[DFT (PBE)] ordered Cs0.5Rb0.5CaH3 in Fm-3m: formation energy from the elements = -0.39 eV/atom
[r2SCAN meta-GGA] HgMnTe in P4/nmm: formation energy from the elements = -0.36 eV/atom
[r2SCAN meta-GGA] cesium tribromocuprate(II) in Pm-3m: formation energy from the elements = -1.07 eV/atom
[r2SCAN meta-GGA] lithium metaperiodate in P21212: formation energy from the elements = -0.65 eV/atom
[HSE06 hybrid DFT] LiBaPb2MgF9 in I4mm: formation energy from the elements = -3.08 eV/atom
[r2SCAN meta-GGA] V2OSe2 in I4/mmm: formation energy from the elements = -1.49 eV/atom
[r2SCAN+rVV10] Ba3Mn2O5(OH)2 in C2: formation energy from the elements = -2.39 eV/atom
[DFT (PBE)] NiTiTa2O8 in Cmm2: formation energy from the elements = -2.52 eV/atom